c-In2O3, point defect Tc_{In}, charge +1, spin 3/2, on the In site with 6 O at a mean 2.18 Å, about S6 symmetry, nucleus: In with 6 O at 2.12 to 2.27 Å, 3.35 Å from the atom with the most spin, mean of 6 alike by HSE06 (remark: the isotropic part lacks core polarization) => ¹¹⁵In HFC tensor principal value closest to zero 60.9 MHz, ¹¹⁵In A-tensor principal component (middle in magnitude) 61.1 MHz, A(¹¹⁵In) principal value (largest in magnitude) 66.9 MHz